Computed values

At the r²SCAN level, Sc2Ni6Ga in C2/m shows a states at the Fermi level per eV per atom of its element (Sc 3d) of 0.38, a states at the Fermi level per eV per atom of its element (Ni 3d) of 0.58, a states at the Fermi level per eV per atom of its element (Ga 4s) of 0.061 and a states at the Fermi level per eV per atom of its element (Ga 4p) of 0.28. At the r²SCAN level, InGa4Bi in P6/mmm shows a field gradient Vzz (In) of 2.64 ×10²¹ V/m², a field gradient's asymmetry (In) of 0.00, a quadrupole coupling size (In) of 49.3 MHz, a highest NQR line (In) of 8.21 MHz, a field gradient Vzz (Ga) of 9.40 ×10²¹ V/m² and a field gradient's asymmetry (Ga) of 0.00.